At the HSE06 level, IrAl5 in I4/mcm shows a DOS near E_F (about ±0.4 eV) of 0.221 states/eV per atom. According to PBEsol, HfRu2TiO8 in Cmm2 (on the lattice of HfZr2TiO8) has a DOS near E_F (about ±0.4 eV) of 0.543 states/eV per atom.